Calculated properties

According to DFT (PBEsol), the band of the antisymmetric Hf-N stretch of N bonded to two C and Hf (mixed with the rock of CH3 bonded to C; rock of CH3 bonded to N; one mode per cell) at the reacting site after the step N-H* + Hf(NEtMe)4 → N-Hf(NEtMe)3* + HNEtMe on NH2/H-terminated Si(100)-(2×1) (one of each per dimer, all NH2 on the same side of the dimer row) (in-plane cell area of 1.2 nm²) (remark: the product may have lower forms) has a mean length of the stretching bonds of 2.054 Å. At the HSE06 hybrid DFT level, H interstitial in 4:1:1 (In:Sn:Zn) amorphous In-Sn-Zn oxide (mean of the values at the individual sites) (remark: a learned potential made the glass; probably too shallow; leaves out levels buried in the valence band, so may be too shallow) shows a filled Kohn-Sham level of H relative to the conduction band minimum (charge -1) of -1.42 eV. At the r2SCAN+rVV10 level, perovskite-phase BaZrO3 with Nb occupying 1 of the Zr sites and N occupying 1 of the O sites in 8 formula units (minimum-energy configuration among those examined, symmetry P4, at zero applied stress) (remark: not checked against measurements) shows a share of O in the valence band edge of 0.45, a share of N in the valence band edge of 0.39, a share of Nb in the valence band edge of 0.12, a share of Nb in the conduction band edge of 0.46, a share of Zr in the conduction band edge of 0.44 and a share of O in the conduction band edge of 0.06. According to PBEsol ΔSCF on HSE06 geometries, an N atom (bonded to 1 H at 1.01 Å, 1 Al at 1.91 Å and 2 Ga at 1.97 Å; bonded to the added H; 6.1 Å into the Al0.25Ga0.75N from the interface at the N face (000-1) of Al0.25Ga0.75N) at interstitial H (charge +1; 5.1 Å into the Al0.25Ga0.75N from the interface at the N face (000-1) of Al0.25Ga0.75N) in a stack of SiO2 on polar Al0.25Ga0.75N surfaces (remark: atoms' shifts narrowly missed their lab check; one small model of the interface) has a core-level N 1s binding-energy shift (relative to the same atom without the defect) of 1.07 eV, an initial-state part of the N 1s shift (relative to the same atom without the defect) of 0.69 eV and a final-state (screening) part of the N 1s shift (relative to the same atom without the defect) of 0.38 eV.